{"compound": "Pb₃SnRu₂O₉", "space_group": "P4/mmm", "method": "AM05", "magnetic moment per atom [Bohr magnetons per atom]": 0.22}
{"compound": "CrOsHgZn", "space_group": "P4mm", "system": "at 8 GPa", "method": "PBE", "magnetic moment per atom [Bohr magnetons per atom]": 0.78}
{"compound": "silver chromium disulfide (AgCrS₂)", "space_group": "R3m", "system": "+1.5% uniaxial strain along [1-100]", "method": "PBE", "magnetic moment per atom [Bohr magnetons per atom]": 0.75}
{"compound": "Heusler Rh2MnSn", "space_group": "Fm-3m", "measured": "saturation moment per atom 0.775 μB (Heusler, 5 K)", "method": "LDA", "magnetic moment per atom [Bohr magnetons per atom]": 1.14}